Simulation summary

| Compound | System | Method | Remark | Result |
|---|---|---|---|---|
| product complex for the gas-phase ligand-exchange reaction TaI5 + Al(CH3)3 → Ta(CH3)I4 + Al(CH3)2I | singlet | PW6B95-D3(BJ)//ωB97X-D3(BJ) | not checked against measurements | ΔH(298 K) relative to separated reactants -106.3 kJ/mol |
| tetragonal (P42/nmc) HfO2 with Y on 12.5% of the cation sites, Ge on 6.25% of the cation sites and compensating vacancies on 3.12% of the O sites | stress-free, one quasi-random Hf26Y4Ge2O62 cell | HSE06 on r2SCAN+rVV10 geometries | not checked against measurements; the tetragonal cell is distorted, and is tetragonal only on average | theoretical E_gap (counting any defect levels) 6.06 eV |